Calculated properties

| crystal | symmetry | system | functional | remark | result |
|---|---|---|---|---|---|
| InGa2Sb3 | I-4m2 | - | PET-MAD-S 1.6 (machine-learned potential) | - | B_0 45 GPa |
| NiZnSn2 | - | (10-10) film, about 7 Å thick, with In for the outermost Sn | DFT-PBEsol | doubtful | electronic DOS in a window of about ±0.2 eV centered on the Fermi energy 0.558 states/eV per atom |
| K₃ClI₂ | P-3m1, #164 | point defect S_{I}, sublattice concentration 1/8 | DFT (r2SCAN) | - | net spin magnetic moment per cell 1 Bohr magnetons |
| KCl | - | (110) film, ~9 Å thick, outermost K replaced by Na | DFT-PBEsol | - | ionization potential (IP) 6.32 eV |
| GaScAl₂O₆ | R3, #146 | - | DFT-PBE | - | mass density 4.452 g/cm3; nearest-neighbor distance averaged over all atoms 1.928 Å; cell length a 5.032 Å; lattice parameter c 13.50 Å; average distance d_avg from Al to the 6 nearest atoms 1.955 Å; average distance d_avg from Sc to the 6 nearest atoms 2.120 Å |
| BiSb3S3Te3 | - | Se substituting for Te (site 1 of 3) in a sheet, 1 in 6 | DFT-PBE | doubtful | conduction band minimum below the vacuum level 4.20 eV |
| ZrMoS₄ | P-6m2, #187 | point defect Mo_{Zr}×, 24 atoms/cell | PBE+D3(BJ) | - | mean outward NN displacement Δr around the defect -0.113 Å; maximum host-atom displacement Δr_max 0.115 Å |
| Sb₂SeTe₂ | R3m, #160 | sheet, 1-layer-thick film | PBE+D3(BJ) | doubtful | ionization potential (IP) 5.41 eV |